First-principles data

Task: estimate the LDA result for MgRh3In2(10-10) (P-3m1, trigonal) (slab thickness = 15.5 Å).
Answer: electron work function 4.5 eV

Q: What does WC give for BaPt2Al2(101) (I4/mmm, tetragonal) (slab thickness = 8.0 Å)?
A: The electron work function is 3.7 eV.